DFT results

## a-SiO₂ (4.1 OH/nm²), reaction O-H* + SiH3(nBu) → O-SiH2(nBu)* + H2 (SiH3(nBu) = butylsilane), 1.45 nm² of surface per supercell
rev-vdW-DF2//r2SCAN+rVV10 results
remark: r2SCAN+rVV10 missed its lab check on barriers; one patch of a glass that a learned potential made; the slab has a lower form
surface reaction barrier starting from the adsorbed state: 1.49 eV
ΔE_TS (vs. separated reactants): 0.82 eV

## otherwise H-saturated Si(110), reaction AlCl3(g) → AlCl2* + Cl* (dissociative adsorption) at two bonded surface atoms (bare Si and bare Si), slab model with a 1.25 nm² lateral cell
HSE06-D3(BJ)//r2SCAN+rVV10 with a ωB97M-V cluster correction results
remark: r2SCAN+rVV10 missed its lab check on barriers; a higher saddle may lie on the way; the saddle covers only a later part of the step
energy barrier measured from the start of the path: 0.04 eV
relative energy of the transition state (zero = separated reactants): -2.19 eV
ΔE‡_rev: 0.01 eV

## pristine Pt(111) surface, etch step SF6(g) → 3 F (each on 1 Pt) + SF3 (near the surface, with no covalent bond to it), where the SF3 is held as a cation (SF6 breaking its S-F bond), periodic surface cell, 1.07 nm² in area
rev-vdW-DF2//r2SCAN+rVV10 results
remark: not checked against measurements; a structure isn't fully relaxed; its electronic state is in doubt
E(TS) − E(adsorbed state): 0.88 eV
apparent activation barrier relative to the separated reactants: 0.69 eV
activation barrier in the reverse direction: 1.12 eV
overall activation energy, taken as the largest climb from any state to a later one: 0.88 eV

## a-Al₂O₃ (7.2 OH/nm²), reaction O-H* + PH2(tBu) → O-PH(tBu)* + H2 (PH2(tBu) = (tert-butyl)phosphine), 1.11 nm² of surface per supercell
r2SCAN+rVV10 results
remark: this method missed its lab check on barriers; a lower path may exist; one patch of a glass that a learned potential made; the slab has a lower form
surface reaction barrier starting from the adsorbed state: 2.54 eV
ΔE_TS (vs. separated reactants): 1.60 eV

## Si₀.₅Ge₀.₅(100)-(2×1) with one H per dimer atom, etch step H2O2(g) → H2O (near the surface, with no covalent bond to it) + O (on the site's own Ge and its neighbour Si), with the surface's Ge-Si (the named bond) parted (the first reaction of H2O2 near the Ge-Si dimer bond of (*Si)2(*SiH)GeH), 1.22 nm² cell, Si site starting with one 1.49 Å bond to H and 2.38, 2.39 and 2.44 Å bonds to Ge
r2SCAN+rVV10 results
remark: this method missed its lab check on barriers; another bond may react more easily; one random arrangement of the alloy
E(TS) − E(adsorbed state): 0.68 eV
apparent activation barrier relative to the separated reactants: 0.42 eV
activation barrier in the reverse direction: 5.16 eV
overall activation energy, taken as the largest climb from any state to a later one: 0.68 eV

## monoclinic HfO₂(1̄11) ALD starting surface with 2.3 terminal hydroxyls and 2.3 bridging hydroxyls (OH) per nm², reaction O-H* + HfCp(NMe2)3 → O-Hf(C5H5)(NMe2)2* + HNMe2 (first ligand exchange), slab model with a 1.31 nm² lateral cell
r2SCAN+rVV10 results
remark: this method missed its lab check on barriers; a barrierless path may exist; a higher saddle may lie on the way; a lower path may exist
barrier height referenced to the adsorbed state: 0.03 eV
relative energy of the transition state (zero = separated reactants): -1.30 eV

## a-Si₃N₄ with 4.3 F/nm² and 4.3 NH/nm², reaction N-H* + HfCl4 → N-HfCl3* + HCl, 1.16 nm² of surface per supercell
ωB97M-V//r2SCAN+rVV10 results
remark: r2SCAN+rVV10 missed its lab check on barriers; its edge-sharing tetrahedra may be unusually reactive; one patch of a glass that a learned potential made; the slab has a lower form
surface reaction barrier starting from the adsorbed state: 1.35 eV
ΔE_TS (vs. separated reactants): 0.27 eV

## clean Ge(001)-(2×1) surface, ε_xx = ε_yy = −3.0%, reaction PH3(g) → PH2* + H* (dissociative adsorption) at the two atoms of one dimer (bare Ge and bare Ge), slab model with a 2.41 nm² lateral cell
r2SCAN+rVV10 results
remark: this method missed its lab check on barriers
barrier height referenced to the adsorbed state: 0.92 eV
relative energy of the transition state (zero = separated reactants): -0.13 eV
ΔE‡_rev: 1.41 eV

## bare TiN(100), reaction [C5H9O2]* + Ru(EtCp)2 → EtCp* + [C5H9O2]Ru(EtCp)* (Ru(EtCp)2 = bis(ethylcyclopentadienyl)ruthenium) at a full inhibitor layer of pivalic acid (bound by tBuCOOH → C5H9O2* + ½ H2; 3.9 per nm²), 1.78 nm² cell
r2SCAN+rVV10 results
remark: not checked against measurements; from a constrained structure, not a true saddle; its electronic state is in doubt; the reference layer relaxed to a lower form
surface reaction barrier starting from the adsorbed state: 10.24 eV